DFT results

Calculations on Rb$_3$NaCu$_2$P$_2$ (Pm, no. 6) with r2SCAN+rVV10 yield a ΔH$_f$ of -0.38 eV atom⁻¹.
With r²SCAN, we obtain for Ni$_2$Pt$_6$Zn (P4$_2$/mnm, no. 136) a ΔH$_f$ of -0.21 eV atom⁻¹.